DFT results

1. copper (Fm-3m), Si-Ti complex formed by replacing two Cu atoms with one Si and one Ti, separated by 3.57 Å, their lattice sites by 3.57 Å, 4 host atoms adjacent to both, 108-site supercell: DFT-r2SCAN shortest titanium-copper distance 2.57 Å, distance of the titanium atom from its nominal lattice position 0.01 Å